With r²SCAN, we obtain for Zn on B's site in zinc-blende BP (F-43m) an unpaired electron number in the q = 0 state of 1 and an unpaired electron number in the q = -1 state of 0.0.
Calculations on the reaction cyclo[CCHCHCHCHCH]* → CHCHCHCHCHC* on Si-terminated C49-TiSi2(021) (axes a < c < b) with RPBE//rev-vdW-DF2 yield a reaction barrier measured from the adsorbed reactant of 1.67 eV.
Calculations on interstitial Mg in monoclinic HfO2 (P21/c) with r²SCAN yield a shortest Mg–O bond length, q = +1 of 1.92 Å.
Calculations on pentakis(dimethylamido)tantalum adsorbed on clean tungsten (110) surface (1.13 nm² periodic slab, gas held at 10 Pa) with transition-state theory on optB88-vdW//r²SCAN+rVV10 (remark: not checked against measurements; the adsorbed molecule has a nearly broken bond) yield a log10 of the equilibrium site occupancy (fraction of sites) by the intact molecule at 250 °C, neglecting reactions of -0.1.
Calculations on gaseous Ga(EtCp)Me2⁻ (doublet, anion of: (ethylcyclopentadienyl)dimethylgallium) with ωB97X-D3(BJ) yield a zero point energy (ZPE) of 5.702 eV.
Calculations on a Zn atom (bonded to 3 O; 3.19 Å from the defect) at interstitial H (charge +1; as a hydroxyl; nearest metals In at 2.5 Å, Ga at 2.7 Å, In at 2.7 Å, In at 2.8 Å and In at 3.1 Å) in amorphous 2:1:1 indium-gallium-zinc oxide with LAK on r²SCAN geometries (remark: such values missed their lab check; a learned potential made the glass) yield a nuclear quadrupole coupling constant C_Q of ⁶⁷Zn of 57.0 MHz.
With DD-PBE0 on HSE06 geometries, we obtain for Si on Hf's site in HfSiO4 (I41/amd) (charge +1, spin 1/2, about C1 symmetry, nucleus: Si with 4 O at 1.57 to 1.67 Å, 1.67 Å from the atom with the most spin) (remark: a lower, rearranged state exists) a Voronoi atomic spin population ρ of -0.014 electrons.
With r²SCAN, we obtain for Si impurity at the Σ9 (221)[1-10] symmetric tilt grain boundary in face-centered cubic Ir (segregation site: most compressed Ir, boundary area per solute atom = 0.89 nm²) (remark: this method missed its lab check) an E_seg vs. substitutional solute in bulk Ir (E_seg < 0: segregation favored) of -0.04 eV.
With r²SCAN, we obtain for H_i at the Si-terminated core of the Lomer dislocation in SiC (#216) (Burgers vector 1/2⟨110⟩, line along ⟨110⟩, glide plane (001), core structure: 5/7 ring, one defect per 12.3 Å of line) (remark: this method missed its lab check in Si; the crystal between the cell's cores is strongly sheared) a segregation energy to the dislocation for charge state +1, sign chosen so that positive means attraction of 2.23 eV.
With RPBE at r²SCAN's lattice, we obtain for S on O's site next to interstitial H in alpha-quartz SiO2 (P3221) (charge +1, C1 symmetry) a hydrogen–sulfur bond distance in the defect center of 1.372 Å.
With r²SCAN+rVV10, we obtain for the etch step *NbOCl + *Cl → NbOCl2(g) (the Nb is an adatom, and takes Cl from the terrace) on Nb(110) + 4.9 Cl nm⁻² (terrace) (periodic surface cell, 1.23 nm² in area) (remark: the saddle may be that of another motion) a ΔE_ZPE for the activation barrier of -0.02 eV.
With HSE06 on r²SCAN geometries, we obtain for an O atom (neighbours Ga at 1.88 Å (which has 3 O), Zn at 2.07 Å (4 O), In at 2.34 Å (6 O), In at 2.39 Å (5 O); 2.88 Å from the defect) at an O vacancy holding one H (charge +1; as H on metal; the missing O was bonded to 1 In and 2 Ga; nearest metals Ga at 1.8 Å, Ga at 2.0 Å, In at 2.5 Å, In at 3.2 Å and Zn at 3.2 Å) in a-InGaZnO4 obtained at a quenching rate of 270 K ps⁻¹ (remark: such values missed their lab check; a learned potential made the glass; includes a lasting rearrangement of the glass) a ¹⁷O quadrupolar coupling constant C_Q of -3.57 MHz and an electric field gradient asymmetry parameter of 0.28.
Calculations on an In atom (bonded to 6 O; 3.80 Å from the defect) at an O vacancy (charge +2; the missing O was bonded to 1 In and 2 Ga; nearest metals Ga at 1.7 Å, Ga at 1.9 Å, In at 2.2 Å, In at 3.2 Å and Ga at 3.5 Å) in non-crystalline In-Ga oxide of metal composition In:Ga = 1:2 with r²SCAN (remark: not checked against measurements; a learned potential made the glass; without the cell's charged background, about 0.2 eV higher per unit of positive charge; with the core hole its sign may differ) yield a ΔE_B(In 1s, initial state) with respect to the pristine-film In average of -0.34 eV and a defect-induced initial-state shift in the In 1s binding energy of the same atom of 0.17 eV.
With transition-state theory on r²SCAN+rVV10 (no better than guessing on published processes), we obtain for the initial uptake of tricarbonyl(trimethylenemethane)ruthenium after the inhibitor butylphosphonic acid (100 Pa; a layer with a one-molecule gap in each cell wherever it stays) on bare C54-TiSi2(001) surface relative to amorphous SiO2 (OH density 4.1 nm⁻²) (under 10 Pa of precursor) (remark: this method missed its lab check on sticking probabilities; first steps on ideal surfaces, not a film's selectivity; one patch of a glass that a learned potential made; the reference surface relaxed to a lower form; the slab has a lower form; this approach missed its lab check on selectivity; uptake on SiO2 may be too high; uptake on TiSi2(001) is rough) a log₁₀ of the uptake-rate ratio of TiSi2(001) to SiO2 at 350 °C of -1.4.
Calculations on CrB-type YGe (#63) (cell edges c, a, b in order of increasing length) with PBEsol + Boltzmann transport with electron-phonon scattering (remark: the same calculation in r2SCAN missed its lab check) yield an electrical resistivity due to phonon scattering at 295 K, current along a of 80.1 uOhm cm, an electrical resistivity due to phonon scattering at 295 K, current along b of 36.9 uOhm cm, a c-axis phonon-limited resistivity at 295 K of 12.4 uOhm cm, a phonon-limited resistivity 3/Tr(σ) at 295 K of 25.0 uOhm cm and a λ_mfp at 295 K, from ρλ/ρ_e-ph of 7.89 nm.
With LAK + Boltzmann transport with a constant mean free path, we obtain for LaPdSn2 (#63) (r2SCAN-relaxed structure, a < c < b) (remark: not checked against measurements) an orbital MR (B ⊥ I, Bλ = 100 T nm, three-axis average) of 2.3 %, an orbital MR (B ⊥ I, Bλ = 1000 T nm, three-axis average) of 56 %, an orbital Δρ_∥/ρ_0 averaged over three axes at Bℓ = 100 T·nm of 1.1 % and an orbital Δρ_∥/ρ_0 averaged over three axes at Bℓ = 1000 T·nm of 20 %.
Calculations on a random O atom in amorphous 4:2:3 indium-gallium-zinc oxide (in the absence of defects) with r²SCAN with a full core hole (remark: such values missed their lab check; a learned potential made the glass) yield a dispersion (1 s.d.) of oxygen K-edge X-ray absorption centroids across 32 sites of 0.25 eV, an O K-edge XAS centroid (528–548 eV, 1 eV broadening, calibrated to the measured ZnO peak, averaged over the 3 O sites bonded to 2 In, 1 Ga and 1 Zn) of 538.58 eV, an O K-edge XAS centroid (528–548 eV, 1 eV broadening, calibrated to the measured ZnO peak), averaged over the 3 sites bonded to 2 In and 1 Zn of 538.40 eV, an O K-edge XAS centroid (528–548 eV, 1 eV broadening, calibrated to the measured ZnO peak), averaged over the 3 sites bonded to 3 In and 1 Zn of 538.39 eV, an O K-edge XAS centroid (528–548 eV, 1 eV broadening, calibrated to the measured ZnO peak), averaged over the 4 sites bonded to 1 In and 2 Ga of 538.63 eV and an O K-edge XAS centroid (528–548 eV, 1 eV broadening, calibrated to the measured ZnO peak, averaged over the 6 O sites bonded to 1 In, 1 Ga and 1 Zn) of 538.53 eV.
With r²SCAN+rVV10, we obtain for Si/Ti co-substituted Pca2₁ HfO2 (Si on 3.12% of cation sites, Ti on 3.12% of cation sites) (unstressed, one Hf30SiTiO64 special quasi-random structure, single-domain, long axis labelled 1, positive 3 along the polarization relative to the fluorite parent phase) (remark: not checked against measurements) a d33 piezoelectric coefficient of -2.5 pm/V, a d31 piezoelectric coefficient of -7.7 pm/V, a d32 piezoelectric coefficient of -2.0 pm/V, a d15 piezoelectric coefficient of -8.3 pm/V, a d24 piezoelectric coefficient of 8.5 pm/V and an effective piezoelectric coefficient d33,f of a clamped film along c of -4.67 pm/V.
Calculations on the etch step (*N)2(*NH)SiCl + HCl(g) → (*N)2SiCl2···*NH2 (HCl adding across the Si-N back bond (to *NH)) on Cl/NH-terminated β-Si3N4(0001) (6.0 Cl/nm², 6.0 NH/nm²) (simulation box with 1.50 nm² in-plane area) with transition-state theory on HSE06-D3(BJ)//r²SCAN+rVV10 with a ωB97M-V cluster correction (remark: r2SCAN+rVV10 missed its lab check on barriers) yield a log base 10 of the number of barrier crossings per second per open site from the gas at 25 °C and 1 Torr of -31.9, a log base 10 of the number of barrier crossings per second per open site from the gas at 250 °C and 1 Torr of -17.4, a log base 10 of the number of barrier crossings per second per open site from the gas at 600 °C and 1 Torr of -9.6 and a log10 of the rate constant in s⁻¹ for reaction from the adsorbed state at 25 °C of -25.4.
With r²SCAN+rVV10//rev-vdW-DF2, we obtain for Ni(cyclo[C(CHCH3)CHCHCHCH])(EtCp) adsorbed on Ni/Si-terminated NiSi(111) (remark: the same calculation in rev-vdW-DF2 missed its lab check; some starts fell apart, so it may be short-lived) a formation energy relative to Ni(s), CH4(g) and H2(g) of 13.41 eV.
With DD-PBE0, we obtain for self-trapped holes (a peroxide at charge +2) in amorphous Ga-Zn oxide (Ga:Zn = 1:1) (on atoms within a few Å of an O site at the top of the valence band, originally bonded to Zn at 1.86 Å, Ga at 1.97 Å, Zn at 2.01 Å, Zn at 2.01 Å) (remark: a learned potential made the glass; not checked against measurements, and a related check on crystals missed; a single hole may be bound too weakly; one site in one model) an effective U of the defect of -0.74 eV.
Calculations on gaseous ZrCp(OH)2 (name: (cyclopentadienyl)dihydroxozirconium) with binary-encounter-Bethe (BEB) theory on Hartree-Fock orbitals with an ωB97M-V threshold (remark: not checked against measurements; Hartree-Fock's electronic state may differ from DFT's) yield an electron-impact ionisation rate coefficient for Maxwellian electrons at kT = 2 eV of 1.5e-15 m³/s, an electron-impact ionisation rate coefficient for Maxwellian electrons at kT = 3 eV of 7e-15 m³/s, an electron-impact ionisation rate coefficient for Maxwellian electrons at kT = 5 eV of 3.2e-14 m³/s and an electron-impact ionisation rate coefficient for Maxwellian electrons at kT = 10 eV of 1.4e-13 m³/s.
Calculations on polar orthorhombic (Pca21) Hf0.75Zr0.25O2 (zero stress, single Hf24Zr8O64 SQS cell, homogeneous polarization switching with polar and spacer layers interchanged) with r²SCAN+rVV10 (remark: not checked against measurements; another path to the same state is lower) yield an energy barrier to polarisation reversal, ΔE_b of 94.6 meV per formula unit.
Calculations on cubic Laves phase LaNi2 (r2SCAN-optimized geometry) with GGA-PBEsol yield a G/A (ballistic) across (001) of 0.422 ×10¹⁵ S/m², a G/A (ballistic) across (110) of 0.475 ×10¹⁵ S/m² and a G/A (ballistic) across (111) of 0.494 ×10¹⁵ S/m².
With r²SCAN+rVV10, we obtain for polar orthorhombic (Pca21) HfO2 with Ba on 6.25% of the cation sites and compensating vacancies on 3.12% of the O sites ((001) film at +2% biaxial strain, one quasi-random Hf30Ba2O62 cell) a Q_Bader(Ba), mean of 1.54 e, a Q_Bader(Hf), mean of 2.72 e and a Q_Bader(O), mean of -1.37 e.
Calculations on the gas-phase reaction AsH2(OEt) → AsH3 + MeCHO with r²SCAN-D4//PBE0-D3(BJ) (remark: not checked against measurements) yield a 298 K reaction enthalpy of 40.1 kJ mol⁻¹.
Calculations on a Ga atom (bonded to 4 O at 1.81 to 1.94 Å) in non-crystalline Ga-Zn oxide of metal composition Ga:Zn = 1:2 (quenched, defect-free, sample ID 1) with r²SCAN with semicore states (remark: such values missed their lab check; a learned potential made the glass) yield a ⁷¹Ga QCC (C_Q) of -20.8 MHz.
With rev-vdW-DF2, we obtain for Al(CH3)Cl(ads) → Al(CH3)(ads) + Cl(ads) on Al3Sc(111) with mixed Al/Sc termination (remark: this method missed its lab check) a reaction barrier measured from the adsorbed reactant of 0.20 eV.
Calculations on Y on Si's site in diamond cubic Si (Fd-3m) (charge +1, Y relaxed off the site, no free-carrier scattering) with r²SCAN + T-matrix and Boltzmann transport (remark: this method missed its lab check on dopants that give free carriers; rough, as its electronic state depends on the k-points; sensitive to a small gap between the defect's levels) yield a defect density threshold for 10% suppression of κ_ph at T = 300 K of 1.6e+18 per cm³ and a defect density threshold for 50% suppression of κ_ph at T = 300 K of 3.4e+19 per cm³.
Calculations on the gas-phase reaction MoH2Cp2 + SiH3NHSiH3 → MoH(N(SiH3)2)Cp2 + H2 (second reactant: a molecular model of an imide bridge; surface modeled: silicon nitride) with PBE0-D3(BJ)//ωB97X-D3(BJ) (remark: not checked against measurements) yield a ΔH_r(T = 298 K) of 10.4 kJ mol⁻¹.
With rev-vdW-DF2, we obtain for the band of the Ge-H stretch of GeH bonded to three Ge (one mode per cell) at the reacting site before the step Ge-H* + HfCl4 → Ge-HfCl3* + HCl on H–Ge(111) (one Ge–H bond per surface Ge) (computational cell 1.2 nm² in area) a harmonic frequency of 1952 1/cm.
With r²SCAN-D4//ωB97X-D3(BJ), we obtain for the gas-phase dissociative electron attachment e⁻ + CH2=C=O → CHCO⁻ + H (parent molecule: ketene) (remark: not checked against measurements) an E_th (thermochemical, 0 K) of 2.21 eV.